{"formula": "monoclinic HfO2", "sg": "P2_1/c", "case": "Ba–vacancy complex (Ba(Hf)–V(O)), 3-coordinate O site, mean O–Hf bond length 2.08 Å, spin-only moments 0 μB (charge -2) and 1 μB (charge -3)", "xc": "HISS + one-dimensional multiphonon theory with HSE06 coupling", "remark": "such values missed their lab check badly, and real capture can be far faster", "electron capture cross section by direct multiphonon emission at room temperature for the defect in charge state -2 [cm²]": 6.4e-20}
{"formula": "4H-CSi", "sg": "P6_3mc", "case": "S–vacancy complex (S(C)–V(C)), both defect sites at hexagonal (h) C positions, net magnetization 1 μB in charge state +1 and 0 μB in charge state 0", "xc": "HISS + one-dimensional multiphonon theory with HSE06 coupling", "remark": "other routes probably dominate; such values missed their lab check badly, and real capture can be far faster", "electron capture cross section by direct multiphonon emission at room temperature for the defect in charge state +1 [cm²]": 3.7e-18, "direct MPE hole capture cross section at room temperature (initial charge 0) [cm²]": 6.6e-22}
{"formula": "zinc-blende BN", "case": "C incorporated on the B sublattice (C(B)), spin-polarized, total moment 1 μB at charge state 0 and 0 μB at charge state -1", "xc": "HISS + one-dimensional multiphonon theory with HSE06 coupling", "remark": "one charge is never the lowest (negative U); from an extrapolated curve; other routes probably dominate; such values missed their lab check badly, and real capture can be far faster", "direct MPE hole capture cross section at room temperature (initial charge -1) [cm²]": 1.9e-17}
{"formula": "zinc-blende GaP", "sg": "F-43m", "case": "Sb on Ga's site, net spin 0 μB at charge +2 and 1 μB at charge +1", "xc": "HISS + one-dimensional multiphonon theory with HSE06 coupling", "remark": "from an extrapolated curve; other routes probably dominate; such values missed their lab check badly, and real capture can be far faster", "electron capture cross section by direct multiphonon emission at room temperature for the defect in charge state +2 [cm²]": 2.7e-23}
{"formula": "anatase O2Ti", "sg": "I4_1/amd", "case": "vacancy on the Ti sublattice (V(Ti)), spin magnetic moments of 2 and 1 μB in charge states 0 and -1, respectively, metastable in charge state 0", "xc": "HISS + one-dimensional multiphonon theory with HSE06 coupling", "remark": "one charge is never the lowest (negative U); one vibration describes it poorly; the carrier changes its orbital on the way; the host also self-traps holes; from an extrapolated curve; such values missed their lab check badly, and real capture can be far faster", "direct MPE hole capture cross section at room temperature (initial charge -1) [cm²]": 1.7e-14}
{"formula": "tetragonal O3SrTi", "case": "Mo incorporated on the Ti sublattice (Mo(Ti)), spin-polarized, total moment 0 μB at charge state +2 and 1 μB at charge state +1", "xc": "r²SCAN + one-dimensional multiphonon theory with HSE06 coupling", "remark": "depends on the cell's size; may include a distortion of the host itself; depends on where the coupling is taken; such values missed their lab check badly, and real capture can be far faster", "direct MPE hole capture cross section at room temperature (initial charge +1) [cm²]": 9.5e-21}
{"formula": "wurtzite AlN", "sg": "P63mc", "case": "Cr on Al's site, net spin 3 μB at charge 0 and 4 μB at charge -1", "xc": "HSE06 + one-dimensional multiphonon theory", "remark": "such values missed their lab check badly, and real capture can be far faster", "electron capture cross section by direct multiphonon emission at room temperature for the defect in charge state 0 [cm²]": 3.7e-20, "electron capture cross section by direct multiphonon emission at 150 K for the defect in charge state 0 [cm²]": 3.7e-20, "electron capture cross section by direct multiphonon emission at 450 K for the defect in charge state 0 [cm²]": 5.7e-20, "direct multiphonon rate coefficient for electron capture at room temperature into the defect with initial charge q = 0 [cm³/s]": 7.9e-13, "activation energy of the electron capture cross-section near 300 K, charge state 0 [eV]": 0.02}
{"formula": "beta-N4Si3", "case": "O–H complex (O(N)–H(i)), 3-coordinate N site, mean N–Si bond length 1.74 Å, spin-only moments 0 μB (charge -2) and 1 μB (charge -3), charge -2 in a higher-lying local minimum", "xc": "r²SCAN + one-dimensional multiphonon theory with HSE06 coupling", "remark": "it has rearranged away from the named sites; one charge is never the lowest (negative U); the pair isn't bound at some charges; the repulsion is overstated; such values missed their lab check badly, and real capture can be far faster", "electron capture cross section by direct multiphonon emission at room temperature for the defect in charge state -2 [cm²]": 3e-24}
{"formula": "indium gallium zinc oxide (InGaZnO4)", "sg": "P2/m", "case": "N–Zn complex (N(O)–Zn(Ga)), cation-ordered model, O sublattice site surrounded by 2 Ga + 2 Zn at 1.99 Å on average, spin moment 2 μB at charge 0 and 1 μB at charge -1, higher-energy local minimum at charge -1", "xc": "r²SCAN + one-dimensional multiphonon theory with HSE06 coupling", "remark": "one charge is never the lowest (negative U); the pair isn't bound at some charges; from an extrapolated curve; other routes probably dominate; near or past the s-wave limit, so it only shows fast capture; such values missed their lab check badly, and real capture can be far faster", "direct MPE hole capture cross section at room temperature (initial charge -1) [cm²]": 1e-13}
{"formula": "θ-Al2O3", "sg": "C2/m", "case": "H interstitial (H(i)), spin-polarized, total moment 1 μB at charge state 0 and 0 μB at charge state -1", "xc": "HISS + one-dimensional multiphonon theory with HSE06 coupling", "remark": "one charge is never the lowest (negative U); such values missed their lab check badly, and real capture can be far faster", "electron capture cross section by direct multiphonon emission at room temperature for the defect in charge state 0 [cm²]": 1.1e-14}
{"formula": "cubic diamond (C)", "case": "B-vacancy complex (B(C)–V(C)), spin-polarized, total moment 1 μB at charge state -2 and 0 μB at charge state -3", "xc": "HSE06 + one-dimensional multiphonon theory", "remark": "the pair isn't bound at some charges; an unsure charge correction; the repulsion is overstated; such values missed their lab check badly, and real capture can be far faster", "electron capture cross section by direct multiphonon emission at room temperature for the defect in charge state -2 [cm²]": 1.5e-21, "electron capture cross section by direct multiphonon emission at 150 K for the defect in charge state -2 [cm²]": 2.9e-23, "electron capture cross section by direct multiphonon emission at 450 K for the defect in charge state -2 [cm²]": 8.5e-21, "direct multiphonon rate coefficient for electron capture at room temperature into the defect with initial charge q = -2 [cm³/s]": 2.5e-14, "activation energy of the electron capture cross-section near 300 K, charge state -2 [eV]": 0.12}
{"formula": "cubic Y2O3", "sg": "Ia-3", "case": "Cu on Y's site, on the Y site with 6 O neighbours at a mean 2.28 Å, net spin 2 μB at charge 0 and 1 μB at charge -1, in a metastable form at charge -1", "xc": "HISS + one-dimensional multiphonon theory with HSE06 coupling", "remark": "the carrier changes its orbital on the way; the host also self-traps holes; other routes probably dominate; such values missed their lab check badly, and real capture can be far faster", "direct MPE hole capture cross section at room temperature (initial charge -1) [cm²]": 1.1e-15}
{"formula": "hexagonal La2O3", "case": "C incorporated on the La sublattice (C(La)), spin magnetic moments of 0 and 1 μB in charge states -1 and -2, respectively, metastable in charge state -1", "xc": "r²SCAN + one-dimensional multiphonon theory with HSE06 coupling", "remark": "it has rearranged away from the named sites; one charge is never the lowest (negative U); the same atoms are lower as another defect; from an extrapolated curve; such values missed their lab check badly, and real capture can be far faster", "electron capture cross section by direct multiphonon emission at room temperature for the defect in charge state -1 [cm²]": 4.2e-16}
{"formula": "wurtzite ZnO", "sg": "P63mc", "case": "Ag on Zn's site next to a vacancy of O, net spin 1 μB at charge 0 and 0 μB at charge -1", "xc": "HISS + one-dimensional multiphonon theory with HSE06 coupling", "remark": "one charge is never the lowest (negative U); other routes probably dominate; such values missed their lab check badly, and real capture can be far faster", "direct MPE hole capture cross section at room temperature (initial charge -1) [cm²]": 1.3e-21}
{"formula": "beta-Ga2O3", "sg": "C2/m", "case": "N–vacancy complex (N(O)–V(Ga)), mean bond lengths 1.84 Å to the 4 O neighbours of the Ga site and 1.87 Å to the 3 Ga neighbours of the O site, net magnetization 1 μB at charge -1 and 0 μB at charge -2, metastable configuration of charge -1", "xc": "HISS + one-dimensional multiphonon theory with HSE06 coupling", "remark": "one charge is never the lowest (negative U); such values missed their lab check badly, and real capture can be far faster", "electron capture cross section by direct multiphonon emission at room temperature for the defect in charge state -1 [cm²]": 1.4e-17}
{"formula": "cassiterite (O2Sn)", "case": "Mg incorporated on the Sn sublattice (Mg(Sn)), spin-polarized, total moment 1 μB at charge state -1 and 0 μB at charge state -2", "xc": "HSE06 + one-dimensional multiphonon theory", "remark": "the carrier moves to other atoms on the way, and a lower barrier may exist; near or past the s-wave limit, so it only shows fast capture; such values missed their lab check badly, and real capture can be far faster", "direct MPE hole capture cross section at room temperature (initial charge -2) [cm²]": 3.1e-13, "direct MPE hole capture cross section at 150 K (initial charge -2) [cm²]": 5.3e-13, "direct MPE hole capture cross section at 450 K (initial charge -2) [cm²]": 2.6e-13, "Cp (300 K, direct multiphonon capture, defect charge q = -2 before capture) [cm³/s]": 3e-06, "Ea of the hole-capture cross-section σp(T) around 300 K (initial charge state q = -2) [eV]": -0.01}